When an O atom (bonded to 2 In and 1 Zn; 2.92 Å from the defect) at an O vacancy holding one H (charge +1; as H on metal; the missing O was bonded to 1 Ga and 3 Zn; nearest metals Zn at 1.8 Å, Zn at 1.9 Å, Zn at 2.6 Å, Ga at 3.0 Å and In at 3.4 Å) in amorphous InGaZnO4 is calculated with HSE06 on r²SCAN geometries (remark: such values missed their lab check; a learned potential made the glass), the quadrupole coupling C_Q of ¹⁷O is 6.02 MHz.